DFT results

WTi3Si8 [C222], indium incorporated on the silicon sublattice (InSi) (next to 9 Si, 4 Ti and 1 W), 1 in 16 by PBEsol -> substitution energy 1.81 eV
Sr2FeGa3 [P63/mmc], Al substituting for Fe, 1 in 6 by PBEsol (remark: not the ground state) -> substitution energy -1.05 eV
La4PoTe3 [Pm-3m], Sn substituting for Po, 1 in 4 by vdW-DF2 (remark: doubtful) -> substitution energy 0.37 eV
Sc7Cl12 [R-3], yttrium incorporated on the scandium sublattice (YSc) (6-fold site), 1 in 14 by mBEEF (remark: doubtful: it includes the strain energy of another functional's geometry) -> substitution energy -0.42 eV
Y5Te [P4/mmm], phosphorus incorporated on the tellurium sublattice (PTe), 1 in 4 by LDA (remark: doubtful: it includes the strain energy of another functional's geometry) -> substitution energy 0.14 eV
HgCd3Mg2S6 [Cm], arsenic incorporated on the sulfur sublattice (AsS) (next to 3 Cd and 1 Mg), 1 in 18 by r2SCAN+rVV10 (remark: doubtful: it includes the strain energy of another functional's geometry) -> substitution energy 2.90 eV
1T-ZrTe2, ruthenium incorporated on the zirconium sublattice (RuZr), 1 in 9 by MACE-MPA-0 (machine-learned potential) (remark: doubtful: it includes the strain energy of another functional's geometry) -> substitution energy 2.55 eV
As4Se3 [R-3m], Si substituting for As (3-fold site), 1 in 28 by PET-OMat-S (machine-learned potential) (remark: doubtful: it includes the strain energy of another functional's geometry) -> substitution energy 0.54 eV
Ti2ZrHfN4 [P4mm], lead incorporated on the titanium sublattice (PbTi) (site 2 of 2), 1 in 8 by r2SCAN -> substitution energy 7.62 eV
B2 AlIr, scandium incorporated on the iridium sublattice (ScIr), 1 in 16 by LDA (remark: doubtful: it includes the strain energy of another functional's geometry) -> substitution energy 1.76 eV
thortveitite (Sc2Si2O7) [C2/m], Re substituting for Sc, 1 in 8 by r2SCAN+rVV10 -> substitution energy 9.03 eV
AlPt4Sc2Si [Amm2], silver incorporated on the platinum sublattice (AgPt) (next to 2 Al, 4 Pt, 4 Sc and 1 Si), 1 in 24 by N12 (remark: doubtful: it includes the strain energy of another functional's geometry) -> substitution energy 1.58 eV
LiIrPb2O6 [R3], In substituting for Pb (site 2 of 2), 1 in 8 by vdW-DF3-opt1 (remark: doubtful: it includes the strain energy of another functional's geometry) -> substitution energy -0.79 eV
C54 TiSi2, nickel incorporated on the titanium sublattice (NiTi), 1 in 12 by r2SCAN+rVV10 (remark: doubtful: it includes the strain energy of another functional's geometry) -> substitution energy 2.31 eV
CdPSe2S, Sb substituting for Se in a sheet, 1 in 12 by PBEsol (remark: doubtful) -> substitution energy 1.53 eV
Ir7Mo [Fm-3m], palladium incorporated on the iridium sublattice (PdIr) (next to 12 Ir), 1 in 28 by MACE-MPA-0 (machine-learned potential) -> substitution energy 0.42 eV
ordered Cd0.4Zn0.6Se [I-4m2], copper incorporated on the zinc sublattice (CuZn) (site 1 of 2), 1 in 9 by PBEsol (remark: doubtful: it relaxed to a cell whose proportions differ from the given one's by over 8%) -> substitution energy 1.59 eV
AlIn6P3As4 [Cm], tin incorporated on the arsenic sublattice (SnAs) (site 4 of 4), 1 in 12 by PET-MAD-S 1.6 (machine-learned potential) -> substitution energy 0.67 eV
GaS [R-3m], mercury incorporated on the gallium sublattice (HgGa), 1 in 14 by HSE06+D3(BJ) (remark: doubtful: it includes the strain energy of another functional's geometry) -> substitution energy 2.09 eV
hexagonal YGaO3 [P63cm], S substituting for O (site 3 of 4), 1 in 18 by OFR2 (remark: doubtful: it includes the strain energy of another functional's geometry) -> substitution energy 3.49 eV
Al3In5P7Sb [Pm], arsenic incorporated on the phosphorus sublattice (AsP) (site 7 of 7), 1 in 14 by MACE-MPA-0 (machine-learned potential) -> substitution energy 0.03 eV
Sn2Rh3Ca [P6mm], lanthanum incorporated on the calcium sublattice (LaCa), 1 in 6 by PBEsol -> substitution energy -1.07 eV
γ′-Ni3Al [Pm-3m], Co substituting for Al, 1 in 8 by PBEsol -> substitution energy 1.92 eV
Ni4RhNb [F-43m], cobalt incorporated on the rhodium sublattice (CoRh), 1 in 4 by PET-OMat-S (machine-learned potential) -> substitution energy 0.73 eV
Ga4N2PAs [Pm], zinc incorporated on the gallium sublattice (ZnGa) (site 1 of 4), 1 in 16 by r2SCAN+SOC -> substitution energy 0.43 eV
Ni2YbB2C [I4/mmm], germanium incorporated on the carbon sublattice (GeC), 1 in 5 by AM05 (remark: doubtful: it includes the strain energy of another functional's geometry) -> substitution energy 2.08 eV
ordered RhIn0.2Al0.8 [P4/mmm], thallium incorporated on the aluminum sublattice (TlAl) (site 1 of 2), 1 in 16 by HSE06 -> substitution energy 3.64 eV
Pb2MgSe3 [P-3m1], iodine incorporated on the selenium sublattice (ISe) (next to 6 Pb), 1 in 12 by BLYP+SOC (remark: doubtful: it includes the strain energy of another functional's geometry) -> substitution energy 0.91 eV
TaZr2Ba3O9 [P-3m1], chlorine incorporated on the oxygen sublattice (ClO) (next to 2 Zr), 1 in 18 by PBEsol -> substitution energy 4.07 eV
clinopyroxene MgGeO3, tin incorporated on the germanium sublattice (SnGe), 1 in 8 by optB86b-vdW (remark: doubtful: it includes the strain energy of another functional's geometry) -> substitution energy 0.72 eV
Pt2TiSSe5 [P3m1], antimony incorporated on the sulfur sublattice (SbS), 1 in 4 by rVV10 -> substitution energy 0.38 eV
Ni9CeSi2 [I4_1/amd], platinum incorporated on the nickel sublattice (PtNi) (12-fold site), 1 in 18 by rMS-RPBEl (remark: doubtful: it includes the strain energy of another functional's geometry) -> substitution energy -0.68 eV